## ordered Mg0.25Zn0.5Hg0.25Te in #6
BLYP results
directionally averaged hole effective mass (harmonic mean): 0.155 m₀

## Lu2In2GaN5 in R-3m
GGA-PBEsol results
directionally averaged hole effective mass (harmonic mean): 0.654 m₀
Hill shear modulus: 81.84 GPa
Hill-averaged Young's modulus: 214.3 GPa
elastic stiffness c11: 335.5 GPa
elastic stiffness c12: 136.2 GPa

## CsZnAs in #194
vdW-DF-cx results
directionally averaged hole effective mass (harmonic mean): 0.088 m₀
Hill shear modulus: 23.31 GPa
Hill-averaged Young's modulus: 57.04 GPa
elastic stiffness c11: 82.73 GPa
elastic stiffness c12: 26.12 GPa

## CaCdSi2N4 in I-4
GGA-PBEsol results
directionally averaged hole effective mass (harmonic mean): 1.302 m₀
Hill shear modulus: 73.21 GPa
Hill-averaged Young's modulus: 190.6 GPa
elastic stiffness c11: 310.5 GPa
elastic stiffness c12: 93.50 GPa

## Ga2Te5 in Cmc21
r2SCAN+D3(BJ) results
remark: doubtful
directionally averaged hole effective mass (harmonic mean): 0.496 m₀

## Sc2O2S in #15
r²SCAN results
directionally averaged hole effective mass (harmonic mean): 0.871 m₀
Hill shear modulus: 50.87 GPa
Hill-averaged Young's modulus: 136.4 GPa
VRH Poisson's ratio: 0.341
longitudinal wave speed c_L in a polycrystal: 7.573 km s⁻¹

## YSc4InN6 in #156
TASK results
directionally averaged hole effective mass (harmonic mean): 0.588 m₀

## ScTlGeCl6 in #149
MGGAC results
directionally averaged hole effective mass (harmonic mean): 2.112 m₀

## BaLa2S4 in Fd-3m
r²SCAN results
directionally averaged hole effective mass (harmonic mean): 1.047 m₀
highest Gamma-point phonon wavenumber of the calculated cell: 285.9 1/cm

## Mg2SnZn2Te5 in Imm2
TASK results
directionally averaged hole effective mass (harmonic mean): 1.793 m₀

## RbAgF2 in #166
r²SCAN results
remark: doubtful
directionally averaged hole effective mass (harmonic mean): 4.344 m₀

## KNaPH in #156
GGA-PBEsol results
directionally averaged hole effective mass (harmonic mean): 1.020 m₀
Hill shear modulus: 9.51 GPa
Hill-averaged Young's modulus: 24.36 GPa
elastic stiffness c11: 46.47 GPa
elastic stiffness c12: 19.00 GPa